1. Sr4Po3S [Pm-3m, no. 221]: PET-MAD-S 1.6 (machine-learned potential) (remark: doubtful: the cell and its end members may not have kept one structure) E_mix (ref. SrPo and SrS, both Fm-3m) 98.82 meV atom⁻¹